We ran r2SCAN+U and HSE06 on ZrCrSr2O6 (space group I4/m, #87) and found that its static dielectric constant is 48.
We ran r2SCAN and r2SCAN+rVV10 on SrAg2TeSe (space group P3m1) and found that its static dielectric constant is 14.